Calculated properties

At the r2SCAN ΔSCF level, an O atom (neighbours Zn at 1.92 Å (which has 4 O), Zn at 1.95 Å (4 O), Zn at 1.96 Å (4 O), In at 2.13 Å (5 O)) in amorphous In-Ga-Zn-O (In:Ga:Zn = 2:1:2) (sample 5, generated by quenching, no defect introduced) (remark: not checked against measurements; a learned potential made the glass) shows an O 1s BE shift vs. mean O BE of the defect-free film of -0.31 eV.